Calculated properties

HSE06 hybrid DFT run on alpha-Al2O3 [R-3c], La on Al's site next to Si on Al's site finished: binding energy of the complex for EF at the VBM (isolated defects minus complex) = -0.37 eV, binding energy of the complex for EF at midgap (isolated defects minus complex) = 0.23 eV, binding energy of the complex for neutral pair from neutral constituents (isolated defects minus complex) = 0.38 eV
PBE0 run on rutile germania [P42/mnm], vacancy–H complex (V_Ge–H_i) (remark: the host may rearrange around v_Ge–H_i(+1); v_Ge–H_i can rearrange into a lower defect; v_Ge(0) can rearrange into a lower defect; the host may rearrange around v_Ge(0); v_Ge can rearrange into a lower defect) finished: binding energy of the complex for V_Ge (q = 0) + H_i (q = +1) → (V_Ge-H_i) (q = +1) (isolated defects minus complex) = 1.77 eV
PBE0 run on quartz (silicon dioxide) [P3221], B–Na complex (B_Si–Na_i) finished: binding energy of the complex for B_Si (q = 0) + Na_i (q = +1) → (B_Si-Na_i) (q = +1) (isolated defects minus complex) = 0.53 eV, binding energy of the complex for B_Si (q = -1) + Na_i (q = +1) → (B_Si-Na_i) (q = 0) (isolated defects minus complex) = 1.39 eV
r2SCAN meta-GGA run on diamond cubic silicon [Fd-3m], Ga–Li complex (Ga_Si–Li_i) finished: binding energy of the complex for Ga_Si (q = -1) + Li_i (q = +1) → (Ga_Si-Li_i) (q = 0) (isolated defects minus complex) = 0.57 eV
HSE06 hybrid DFT run on wurtzite zinc(II) oxide [P63mc], zinc divacancy (V_Zn–V_Zn) (remark: the host may rearrange around v_Zn–v_Zn(0)) finished: binding energy of the complex for EF at the VBM (isolated defects minus complex) = 0.81 eV, binding energy of the complex for neutral pair from neutral constituents (isolated defects minus complex) = 1.48 eV
r2SCAN meta-GGA run on anatase TiO2 [I41/amd], Mg on Ti's site next to Nb on Ti's site (remark: the host may rearrange around Mg_Ti–Nb_Ti(+2); the host may rearrange around Mg_Ti(+1)) finished: binding energy of the complex for Mg_Ti (q = +1) + Nb_Ti (q = +1) → (Mg_Ti-Nb_Ti) (q = +2) (isolated defects minus complex) = 0.00 eV
HSE06 hybrid DFT run on hexagonal gallium(III) nitride, F–F complex (F_i–F_i) (remark: F_i can rearrange into a lower defect) finished: binding energy of the complex for EF at the CBM (isolated defects minus complex) = 0.01 eV
HSE06 hybrid DFT run on 4H-silicon carbide, Mg–N complex (Mg_Si–N_C) finished: binding energy of the complex for Mg_Si (q = 0) + N_C (q = +1) → (Mg_Si-N_C) (q = +1) (isolated defects minus complex) = 1.18 eV, binding energy of the complex for Mg_Si (q = -1) + N_C (q = +1) → (Mg_Si-N_C) (q = 0) (isolated defects minus complex) = 1.58 eV, binding energy of the complex for Mg_Si (q = -2) + N_C (q = +1) → (Mg_Si-N_C) (q = -1) (isolated defects minus complex) = 2.04 eV
r2SCAN meta-GGA run on HfO2 (hafnia) [Pca21], Mg–Y complex (Mg_Hf–Y_Hf) (remark: the host may rearrange around Mg_Hf(0)) finished: binding energy of the complex for Mg_Hf (q = 0) + Y_Hf (q = -1) → (Mg_Hf-Y_Hf) (q = -1) (isolated defects minus complex) = 0.70 eV
HSE06 hybrid DFT run on cubic diamond (carbon), N–P complex (N_C–P_C) finished: binding energy of the complex for N_C (q = +1) + P_C (q = +1) → (N_C-P_C) (q = +2) (isolated defects minus complex) = -0.74 eV, binding energy of the complex for N_C (q = 0) + P_C (q = +1) → (N_C-P_C) (q = +1) (isolated defects minus complex) = 0.63 eV, binding energy of the complex for N_C (q = -1) + P_C (q = +1) → (N_C-P_C) (q = 0) (isolated defects minus complex) = 2.23 eV
HSE06 hybrid DFT run on monoclinic zirconium dioxide, Si–F complex (Si_Zr–F_i) (remark: Si_Zr–F_i(+1) can rearrange into a lower defect; Si_Zr–F_i can rearrange into a lower defect; the host may rearrange around Si_Zr–F_i(+1); the host may rearrange around F_i(0); F_i can rearrange into a lower defect) finished: binding energy of the complex for Si_Zr (q = +1) + F_i (q = 0) → (Si_Zr-F_i) (q = +1) (isolated defects minus complex) = 0.50 eV
HSE06 hybrid DFT run on beta-silicon nitride, Si–Ti complex (Si_N–Ti_Si) finished: binding energy of the complex for EF at the VBM (isolated defects minus complex) = 3.40 eV, binding energy of the complex for EF at midgap (isolated defects minus complex) = 0.66 eV, binding energy of the complex for neutral pair from neutral constituents (isolated defects minus complex) = 1.45 eV
PBE0 run on wurtzite AlN [P63mc], B on Al's site next to Li on Al's site (remark: the host may rearrange around B_Al–Li_Al(+1)) finished: binding energy of the complex for B_Al (q = +1) + Li_Al (q = 0) → (B_Al-Li_Al) (q = +1) (isolated defects minus complex) = 0.64 eV
HSE06 hybrid DFT run on HfZrO4 [Pc], Al on Hf's site next to F on O's site, an ordered alloy (remark: the host may rearrange around Al_Hf(+1)) finished: binding energy of the complex for Fermi level at the host's own trapped hole's level (isolated defects minus complex) = 0.05 eV
HSE06 hybrid DFT run on InGaZnO4 (IGZO) [P2/m], Hf–Hf complex (Hf_In–Hf_In), an ordered alloy finished: binding energy of the complex for EF at the VBM (isolated defects minus complex) = 0.04 eV, binding energy of the complex for EF at midgap (isolated defects minus complex) = 0.04 eV, binding energy of the complex for EF at the CBM (isolated defects minus complex) = 0.04 eV, binding energy of the complex for neutral pair from neutral constituents (isolated defects minus complex) = 0.04 eV
PBE0 run on rocksalt magnesia, Li–Ti complex (Li_Mg–Ti_Mg) finished: binding energy of the complex for Li_Mg (q = -1) + Ti_Mg (q = +2) → (Li_Mg-Ti_Mg) (q = +1) (isolated defects minus complex) = 1.00 eV, binding energy of the complex for Li_Mg (q = -1) + Ti_Mg (q = +1) → (Li_Mg-Ti_Mg) (q = 0) (isolated defects minus complex) = 0.54 eV, binding energy of the complex for Li_Mg (q = -1) + Ti_Mg (q = 0) → (Li_Mg-Ti_Mg) (q = -1) (isolated defects minus complex) = 0.08 eV
HSE06 hybrid DFT run on c-boron nitride, C–Mg complex (C_B–Mg_B) finished: binding energy of the complex for EF at the VBM (isolated defects minus complex) = 0.22 eV, binding energy of the complex for EF at midgap (isolated defects minus complex) = 0.80 eV, binding energy of the complex for EF at the CBM (isolated defects minus complex) = 0.06 eV, binding energy of the complex for neutral pair from neutral constituents (isolated defects minus complex) = 5.45 eV
PBE0 run on fluorite calcium fluoride, vacancy–H complex (V_F–H_i) finished: binding energy of the complex for V_F (q = +1) + H_i (q = +1) → (V_F-H_i) (q = +2) (isolated defects minus complex) = -0.24 eV
PBE0 run on HfSiO4 (hafnium orthosilicate) [I41/amd], Si–Si complex (Si_Hf–Si_Hf) (remark: the host may rearrange around Si_Hf(+2)) finished: binding energy of the complex for Si_Hf (q = +1) + Si_Hf (q = +2) → (Si_Hf-Si_Hf) (q = +3) (isolated defects minus complex) = 1.67 eV
r2SCAN meta-GGA run on monoclinic gallium(III) oxide, Be–vacancy complex (Be_Ga–V_Ga) (remark: Be_Ga–v_Ga(-4) may not be converged; Be_Ga–v_Ga can rearrange into a lower defect; v_Ga can rearrange into a lower defect) finished: binding energy of the complex for Be_Ga (q = -1) + V_Ga (q = -3) → (Be_Ga-V_Ga) (q = -4) (isolated defects minus complex) = -0.85 eV
HSE06 hybrid DFT run on Si2N2O (disilicon dinitride oxide) [Cmc21], B–H complex (B_Si–H_i) finished: binding energy of the complex for EF at the VBM (isolated defects minus complex) = 0.35 eV, binding energy of the complex for EF at midgap (isolated defects minus complex) = 1.57 eV, binding energy of the complex for neutral pair from neutral constituents (isolated defects minus complex) = 4.89 eV
HSE06 hybrid DFT run on ZrSiO4 [I41/amd], N on O's site next to P on Si's site (remark: some electrons of P_Si(-3) may be the host's own) finished: binding energy of the complex for Fermi level at the host's own trapped electron's level (isolated defects minus complex) = -0.10 eV
r2SCAN meta-GGA run on zinc-blende CdTe [F-43m], vacancy of Te next to interstitial H finished: binding energy of the complex for V_Te (q = +2) + H_i (q = +1) → (V_Te-H_i) (q = +3) (isolated defects minus complex) = -0.54 eV, binding energy of the complex for V_Te (q = 0) + H_i (q = +1) → (V_Te-H_i) (q = +1) (isolated defects minus complex) = 1.51 eV, binding energy of the complex for V_Te (q = 0) + H_i (q = -1) → (V_Te-H_i) (q = -1) (isolated defects minus complex) = 1.32 eV
PBE0 run on bixbyite indium(III) oxide [Ia-3], C–C complex (C_O–C_O) (remark: C_O–C_O(+6) may not be converged; the host may rearrange around C_O(+4); a level of C_O–C_O may be missing) finished: binding energy of the complex for C_O (q = +2) + C_O (q = +4) → (C_O-C_O) (q = +6) (isolated defects minus complex) = -0.43 eV